* MgBeGe2As4 [I-4, no. 82]: HSE06 hybrid DFT mean atomic volume 22.2 Å^3/atom
* TiFe24Zn7 [Cm]: r2SCAN meta-GGA (remark: the magnetic order is undecided) maximum magnetic moment on an individual atom 2.88 μ_B, magnetisation μ0M 1.84 T, absolute spin polarisation at the Fermi level 46 %, energy of the lowest non-ferromagnetic order relative to the ferromagnetic state 3 meV per magnetic atom
* Cs3CuSi2Te2S4 [C2/c, no. 15]: r2SCAN+rVV10 mean atomic volume 32.1 Å^3/atom
* CsAuSn15Te15 [P1]: r2SCAN+rVV10 mean atomic volume 32.3 Å^3/atom
* Co [Fm-3m]: r2SCAN meta-GGA net spin moment 1.84 μB/atom; vs observed: saturation moment per atom 1.7 μB (fcc, approximate value)
* RaTm2Se4 [Pnma, no. 62]: r2SCAN meta-GGA crystallographic density Dx 7.21 g/cm^3, energy relative to the most stable decomposition products -58 meV/atom
* Sr2CaF6 [Immm, no. 71], (101) facet: r2SCAN+rVV10 IP 8.20 eV
* NiIrSn2 [Pnnm]: r2SCAN+rVV10 formation energy from the elements -0.28 eV atom⁻¹
* Mn3GaN [Pm-3m, no. 221]: r2SCAN meta-GGA maximum magnetic moment on an individual atom 3.14 μ_B, magnetisation μ0M 0.64 T, absolute spin polarisation at the Fermi level 14 %, energy of the lowest non-ferromagnetic order relative to the ferromagnetic state -108 meV per magnetic atom; vs observed: ordered moment 2.34 μB (cubic, for Mn, 4.2 K)
* LiAcMo6Se6S2 [P1, no. 1]: r2SCAN+rVV10 G 43 GPa, Young's modulus 110 GPa
* Na2MgHfTe4 [P2/m, no. 10]: r2SCAN+rVV10 bulk modulus 36 GPa
* CsBaSiTe3 [C2/m, no. 12]: r2SCAN meta-GGA net spin moment 0.00 μB/atom
* SrLaCuTiO6 [Pmma]: r2SCAN+U formation energy from the elements -2.89 eV atom⁻¹
* CaCdAlSiAs [P3m1, no. 156]: HSE06 hybrid DFT theoretical minimum vertical gap between the valence and conduction bands 0.95 eV
* LiLa2YTa2O8F4 [P-1, no. 2]: r2SCAN meta-GGA crystallographic density Dx 6.57 g/cm^3, energy relative to the most stable decomposition products 20 meV/atom, E_coh per atom 6.79 eV atom⁻¹
* Ta2NbCdP2S2 [Pmn2_1, no. 31]: r2SCAN meta-GGA G 39 GPa, Young's modulus 103 GPa
* Ag4PbHgZn4(AsO4)6 [C2]: HSE06 hybrid DFT theoretical minimum vertical gap between the valence and conduction bands 1.02 eV, theoretical band gap with SOC 0.93 eV
* Pd2GaSn3 [R-3m]: r2SCAN meta-GGA mean atomic volume 21.3 Å^3/atom
* CuZn2AlS4 [I-42m], P on S's site: the study of a defect in HSE06 (with r2SCAN's lattice and size correction) depth of the defect donor level from the conduction band edge (HSE06 hybrid functional) 3.06 eV, HSE06 acceptor ionisation energy of the defect, measured from the top of the valence band 1.05 eV, depth of the deepest CTL from the closest band edge (HSE06 hybrid functional) 1.05 eV
* Cs6Ga12Ge13Si4Sb5 [F-43m], (211) surface: r2SCAN+rVV10 E_surf 0.68 J/m2
* Rb3Y18Sn4Se17 [C2/m]: r2SCAN meta-GGA surface energy γ of the lowest-energy face in its most stable termination 0.38 J/m2, work function of the most stable termination of the lowest-energy surface 0.81 eV
* YOsAl2 [Cmcm, no. 63]: r2SCAN meta-GGA formation energy from the elements -0.53 eV atom⁻¹
* NbPd17Au7Zn11Al12 [P3m1, no. 156], (0001) facet, slab: large: r2SCAN meta-GGA ΔE_H* (r2SCAN) -0.34 eV, ΔE_N* (r2SCAN) -1.30 eV, hydrogen adsorption energy minus nitrogen adsorption energy with the r2SCAN meta-GGA functional 0.96 eV
* Zr3Al3C5 [P6_3/mmc, no. 194]: r2SCAN meta-GGA crystallographic density Dx 5.13 g/cm^3, energy relative to the most stable decomposition products -3 meV/atom, E_coh per atom 6.68 eV atom⁻¹, Fermi-level density of states 0.08 per eV per atom; vs observed: density 5.02 g/cm³ (ceramic)